r²SCAN gives Zn₄HgS₃Se₂ (Imm2) a hole mass (harmonic mean over directions) of 0.328 m_e.
GLLB-SC predicts that Mo₄SeTe₇ (P3m1) (-3.6% biaxial strain in the (0001) plane, other dimensions held) has a hole mass (harmonic mean over directions) of 0.805 m_e.